Computed values

Within HSE06, Lu+Ta co-substituted HfO2 with the tetragonal P42/nmc structure (cation-site fractions: 3.12% Lu, 3.12% Ta) (zero pressure, one Hf30LuTaO64 SQS) (remark: not checked against measurements; the tetragonal cell is distorted, and is tetragonal only on average; the cell is held, and may deform if free) is found to have a ⟨ε∞⟩ of 4.43.
Gd-doped tetragonal (P42/nmc) HfO2 with Gd on 12.5% of cation sites and compensating vacancies on 3.12% of O sites (-2% biaxial strain relative to the polar phase's (111) plane, lowest-energy orientation for this phase, one Hf28Gd4O62 SQS cell) was studied in r2SCAN (remark: not checked against measurements; the tetragonal cell is distorted, and is tetragonal only on average), where its ⟨ε∞⟩ equals 4.64.
Within HSE06, monoclinic (P21/c) HfO2 with Ce on 3.12% of the cation sites (stress-free, one quasi-random Hf31CeO64 cell) (remark: not checked against measurements) is found to have a ⟨ε∞⟩ of 4.30.
Hf0.5Zr0.5O2:Be (3.12 cat%) in the monoclinic P21/c phase with compensating V_O on 1.56% of sites (zero pressure, one Zr16Hf15BeO63 SQS) was studied in PBEsol (remark: not checked against measurements), where its ⟨ε∞⟩ equals 5.05.
Within HSE06, Sc- and Ta-codoped o-Hf0.5Zr0.5O2 (Pca2₁), Sc at 6.25% and Ta at 6.25% of the cation sublattice (zero pressure, one Hf14Zr14Sc2Ta2O64 SQS) (remark: not checked against measurements) is found to have a ⟨ε∞⟩ of 4.58.
Within r2SCAN, tetragonal (P42/nmc) Hf0.5Zr0.5O2 with Ti on 6.25% of the cation sites (clamped to the polar phase's (111) plane at -3% biaxial strain, in its own lowest orientation, one quasi-random Hf15Zr15Ti2O64 cell) (remark: not checked against measurements; the tetragonal cell is distorted, and is tetragonal only on average) is found to have a ⟨ε∞⟩ of 4.84.
Al- and V-codoped o-HfO2 (Pca2₁), Al at 3.12% and V at 3.12% of the cation sublattice (zero pressure, one Hf30AlVO64 SQS) was studied in r2SCAN (remark: not checked against measurements), where its ⟨ε∞⟩ equals 4.78.
Within HSE06, m-phase ZrO2 (P21/c) containing yttrium at 3.12% and vanadium at 3.12% of all cations (zero pressure, one Zr30YVO64 SQS) (remark: not checked against measurements) is found to have a ⟨ε∞⟩ of 4.55.
monoclinic ZrO2 (P21/c) alloyed with Te at 12.5% of the metal sites (zero pressure, one Zr28Te4O64 SQS) was studied in r2SCAN (remark: not checked against measurements), where its ⟨ε∞⟩ equals 5.08.
scandium- and fluorine-doped tetragonal HfO2 (space group P42/nmc) with Sc on 3.12% of the cation sites and F on 1.56% of the anion sites (zero pressure, one Hf31ScO63F SQS) was studied in r2SCAN (remark: not checked against measurements; the tetragonal cell is distorted, and is tetragonal only on average), where its ⟨ε∞⟩ equals 4.65.
Within PBEsol, tetragonal (P42/nmc) HfO2 with Cr on 18.8% of the cation sites and compensating vacancies on 4.69% of the O sites (stress-free, one quasi-random Hf26Cr6O61 cell) (remark: not checked against measurements; the tetragonal cell is distorted, and is tetragonal only on average) is found to have a ⟨ε∞⟩ of 5.53.
Ti-doped t-ZrO2 (P42/nmc, 6.25% Ti on cation sites) (0% biaxial strain relative to the polar phase's (001) plane, lowest-energy orientation for this phase, one Zr30Ti2O64 SQS cell) was studied in r2SCAN+rVV10 (remark: not checked against measurements), where its ⟨ε∞⟩ equals 5.13.
Y-doped tetragonal (P42/nmc) ZrO2 with Y on 6.25% of cation sites and compensating vacancies on 1.56% of O sites (-3% biaxial strain relative to the polar phase's (001) plane, lowest-energy orientation for this phase, one Zr30Y2O63 SQS cell) was studied in LDA (remark: not checked against measurements), where its ⟨ε∞⟩ equals 5.52.
polar orthorhombic (Pca21) Hf0.5Zr0.5O2 with Ga on 9.38% of the cation sites and V on 9.38% of the cation sites (stress-free, one quasi-random Hf13Zr13Ga3V3O64 cell) was studied in PBEsol (remark: not checked against measurements), where its ⟨ε∞⟩ equals 5.62.
tetragonal (P42/nmc) ZrO2 with La on 6.25% of the cation sites and Ta on 6.25% of the cation sites (clamped to the polar phase's (001) plane at +2% biaxial strain, in its own lowest orientation, one quasi-random Zr28La2Ta2O64 cell) was studied in r2SCAN+rVV10 (remark: not checked against measurements; the tetragonal cell is distorted, and is tetragonal only on average), where its ⟨ε∞⟩ equals 4.99.
Ge+Ti co-substituted Hf0.5Zr0.5O2 with the tetragonal P42/nmc structure (cation-site fractions: 3.12% Ge, 3.12% Ti) (zero pressure, one Hf15Zr15GeTiO64 SQS) was studied in PBEsol (remark: not checked against measurements; the cell is held, and may deform if free), where its ⟨ε∞⟩ equals 5.38.
charge-compensated La/Al co-doped polar orthorhombic ZrO2 (Pca2_1) with La on 3.12% and Al on 3.12% of cation sites and vacancies on 1.56% of O sites (zero pressure, one Zr30LaAlO63 SQS) was studied in PBEsol (remark: not checked against measurements), where its ⟨ε∞⟩ equals 5.46.
lanthanum and yttrium co-doped monoclinic ZrO2 (P21/c) on 6.25% and 6.25% of cation sites respectively, with 3.12% of O sites vacant for charge compensation (zero pressure, one Zr28La2Y2O62 SQS) was studied in r2SCAN+rVV10 (remark: not checked against measurements), where its ⟨ε∞⟩ equals 4.77.
charge-compensated Gd/Ga co-doped polar orthorhombic Hf0.5Zr0.5O2 (Pca2_1) with Gd on 6.25% and Ga on 6.25% of cation sites and vacancies on 3.12% of O sites (zero pressure, one Hf14Zr14Gd2Ga2O62 SQS) was studied in r2SCAN+rVV10 (remark: not checked against measurements), where its ⟨ε∞⟩ equals 4.77.
Within LDA, nitrogen-doped ZrO2, monoclinic P21/c polymorph, 3.12% anion-site substitution, 1.56% of O sites vacant as compensation (Zr32O61N2 periodic cell, no epitaxial constraint, relaxed lattice) (remark: not checked against measurements) is found to have a ⟨ε∞⟩ of 5.38.
tetragonal (P42/nmc) Hf0.5Zr0.5O2 with Gd on 12.5% of the cation sites and Ta on 12.5% of the cation sites (stress-free, one quasi-random Hf12Zr12Gd4Ta4O64 cell) was studied in LDA (remark: not checked against measurements), where its ⟨ε∞⟩ equals 5.38.
La-doped tetragonal (P42/nmc) Hf0.5Zr0.5O2 with La on 6.25% of cation sites and compensating vacancies on 1.56% of O sites (+3% biaxial strain relative to the polar phase's (111) plane, lowest-energy orientation for this phase, one Hf15Zr15La2O63 SQS cell) was studied in r2SCAN (remark: not checked against measurements; the tetragonal cell is distorted, and is tetragonal only on average), where its ⟨ε∞⟩ equals 4.82.
monoclinic (P21/c) Hf0.5Zr0.5O2 with C on 12.5% of the cation sites (stress-free, one quasi-random Hf14Zr14C4O64 cell) was studied in PBEsol (remark: not checked against measurements), where its ⟨ε∞⟩ equals 4.73.
tetragonal (P42/nmc) ZrO2 with Lu on 6.25% of the cation sites and compensating vacancies on 1.56% of the O sites (clamped to the polar phase's (111) plane at 0% biaxial strain, in its own lowest orientation, one quasi-random Zr30Lu2O63 cell) was studied in r2SCAN+rVV10 (remark: not checked against measurements), where its ⟨ε∞⟩ equals 5.03.